1. clean (010) facet of NiSi (space group No. 62, Pnma setting, b shortest), etch step CHF3(g) → CHF2 (on 1 Si) + F (on 1 Si) (CHF3 breaking its C-F bond), periodic surface cell, 1.13 nm² in area: r2SCAN+rVV10 (remark: not checked against measurements; the surface is metastable, as it has a lower form) adsorption energy before reaction (negative if bound) -0.26 eV, reaction energy (from the separated reactants to the product) -2.50 eV
2. Si(110), with one H on each top Si atom, after replacing 0.8 H per nm² by Cl, 1.25 nm² cell: r2SCAN+rVV10 (remark: this method missed its lab check on level shifts) highest occupied level of the slab's upper half (relative to vacuum) -4.99 eV, lowest unoccupied level of the slab's upper half (relative to vacuum) -3.76 eV
3. loss of one F atom from adsorbed AlH2F to the Ru(0001) surface, leaving AlH2* and F*: rev-vdW-DF2 (remark: this method puts whole depositions too far uphill) reaction energy (each species adsorbed separately) 1.83 eV
4. gas-phase formation of CrO2(SiH3)Cl and HCl from CrO2Cl2 and SiH4 by silylation: transition-state theory with Eckart tunneling on CCSD(T)//ωB97X-D3(BJ) (remark: not checked against measurements; a large T1 diagnostic; a lower saddle may exist; its basis overbinds saddles with such heavy atoms, so the barrier is probably too low) log10 of the rate constant in cm³ molecule⁻¹ s⁻¹ (100 °C, high-pressure limit) -32.3, log10 of the rate constant in cm³ molecule⁻¹ s⁻¹ (200 °C, high-pressure limit) -28.2, log10 of the rate constant in cm³ molecule⁻¹ s⁻¹ (300 °C, high-pressure limit) -25.5, log10 of the rate constant in cm³ molecule⁻¹ s⁻¹ (400 °C, high-pressure limit) -23.6